Q: What does rVV10 give for a sheet of Al2Se5 [C2/m, No. 12] (1L)?
A: The cleavage energy is 0.3 J/m^2.

Q: What does DFT-r2SCAN give for the (10-10) surface of ScNb2B6 [P6/mmm] (4.6 Å film)?
A: The workfunction is 4.7 eV.

Task: estimate the optB86b-vdW result for a sheet of InSb3S2Te4 [P1] (2 layers).
Answer: electron affinity (EA) 5.1 eV

Task: estimate the DFT (LDA) result for a sheet of HfZrSSe3 [Cm] (1 layer).
Answer: IP 5.9 eV

Task: estimate the MS1 result for a C-on-N substitution (next to 3 In, 2 Sc and 1 Y) in ordered YSc0.5In0.5N2 [Pmm2, No. 25] (site fraction 1/16) (remark: doubtful: it includes the strain energy of another functional's geometry).
Answer: ΔE_sub 3.3 eV

Task: estimate the DFT-HSE06 result for an I-on-S substitution (next to 2 Cu and 2 Pt) in Pt2CuS4 [P-1, No. 2] (site fraction 1/24) (remark: doubtful: it includes the strain energy of another functional's geometry).
Answer: ΔE_sub 1.1 eV

Q: What does MACE-MPA-0 (machine-learned potential) give for the (100) surface of Pd3Se2 [Cmcm] (5.4 Å film)?
A: The surface energy γ is 0.5 J/m^2.

Q: What does DFT-r2SCAN give for a Hf-on-Pd substitution (site 1 of 3) in PdSe [P4_2/m, No. 84] (site fraction 1/16)?
A: The ΔE_sub is -2.5 eV.

Q: What does r²SCAN+D4 give for a SrMg2Bi2(110) slab [C2/m, No. 12] (9.0 Å thick film)?
A: The IP is 4.6 eV.

Q: What does DFT (LDA) give for a C-on-N substitution (site 1 of 2) in Al4N3P [Cmc2_1, No. 36] (site fraction 1/18)?
A: The total spin moment per cell is 0.995 μB and the maximum local spin moment is 0.374 μB.

Q: What does r²SCAN+D4 give for CdZn2S3 [R3m, No. 160]?
A: The formation enthalpy is -0.9 eV atom⁻¹.

Task: estimate the DFT (LDA) result for Mn3FeB3C [Pm] (remark: doubtful: it includes the strain energy of another functional's geometry).
Answer: formation enthalpy -0.2 eV atom⁻¹

Q: What does HISS+SOC give for a La2CrO6(001) slab [C2/c, No. 15] (8.0 Å thick film)?
A: The electron affinity (EA) is 2.4 eV.

Q: What does HSE12s give for the (11-20) surface of Nb4CuGaC2 [P-6m2] (7.8 Å film)?
A: The workfunction is 3.6 eV.

Q: What does DFT-HSE06 give for a neutral vacancy on the Se sublattice (site 5 of 6) in YTlP2Se6 [P2_1, No. 4] (periodic cell with 40 atoms)?
A: The calculated largest gap near EF is 2.264 eV and the calculated energy gap between occupied and unoccupied states is 2.264 eV.

Q: What does DFT-r2SCAN give for the (110) surface of Pd2GeSi [P4mm] (14.5 Å film) (remark: doubtful)?
A: The workfunction is 4.7 eV.

Q: What does PBEsol+SOC give for a neutral V vacancy in SrV2O5 [P21/m] (32-atom cell) (remark: doubtful: the run may have ended in a false, metastable or unconverged electronic or spin state)?
A: The total spin moment per cell is 1 μB and the maximum local spin moment is 0.826 μB.

Q: What does DFT-PBEsol give for a Co-on-Pt substitution in B20 PtAl [P2_13, No. 198] (site fraction 1/32) (remark: doubtful)?
A: The DOS within ~0.4 eV of EF is 0.246 states/eV per atom.

Q: What does PET-MAD-S 1.6 (machine-learned potential) give for a neutral Ba interstitial in Ba2Pd3AgSb4 [P-4m2, No. 115] (vs. pure elements, 30 atoms/cell)?
A: The ΔEf is 2.8 eV.

Q: What does WC give for NbVMo2 [Fm-3m, No. 225]?
A: The DOS within ~0.2 eV of EF is 0.678 states/eV per atom and the average band velocity magnitude at EF is 6.734 10⁵ m/s.

Q: What does DFT-r2SCAN give for a substitutional Pt dopant in hcp Fe (site fraction 1/36)?
A: The a is 2.534 angstrom, the lattice parameter c is 4.403 angstrom and the relative change in volume per atom is 24.14 %.

Q: What does DFT-HSE06 give for a MgY2CoO6(11-20) slab [R-3, No. 148] (10.8 Å thick film)?
A: The maximum local spin moment is 2.314 μB.

Task: estimate the r²SCAN+rVV10 result for a Zn-on-Mn substitution in L12 MnNi3 (site fraction 1/8).
Answer: ΔE_sub 0.5 eV

Task: estimate the DFT-PBEsol result for a PdNi3(110) slab [P4/mmm, No. 123] (5.5 Å thick film).
Answer: DOS within ~0.2 eV of EF 1.647 states/eV per atom, spin polarization near EF -74.50 % and maximum local spin moment 0.808 μB